DFT results

DFT-HSE06 run on Cd2SnSiSb4 (I-42m) finished: theoretical electronic band gap = 0.00 eV